DFT results

Formula, Symmetry, System, Theory, Remark, "Eb to the dislocation (Eb > 0 attractive), EF at midgap, q_core = -1, q_bulk = 0 [eV]", "Eb to the dislocation (q = -1, Eb > 0 attractive) [eV]"
GaAs, F-43m, "Ti on Ga's site at the As core of the 90° Shockley partial, Burgers vector 1/6⟨112⟩, line along ⟨110⟩, glide plane (111), core structure: glide set, with the double-period reconstruction, one defect per 16.0 Å of line", HSE06 on r²SCAN geometries, "the same calculation in r2SCAN missed its lab check in Si; includes the potential of a charged line, which depends on the cell", 0.75, 1.24